DFT results

Ta2O5 (ditantalum pentoxide) [C2/m], C2 starting geometry by DFT (LDA) => E − E(C2/m) 0.01 meV atom⁻¹
Ga2O3 (gallium sesquioxide) [R3m] by BLYP (remark: doubtful: it includes the strain energy of another functional's geometry) => E − E(C2/m) 80.65 meV atom⁻¹
c-zirconium(IV) oxide by DFT-PBEsol => E − E(C2/m) -48.28 meV atom⁻¹
rutile titanium(IV) oxide [P42/mnm] by DFT-PBE => E − E(C2/m) 37.92 meV atom⁻¹